First-principles data

[LDA] Hf4ZnSn (C2/m), (010) surface, 7.3 Å film (remark: doubtful: it includes the strain energy of another functional's geometry): surface energy = 2.1 J m⁻²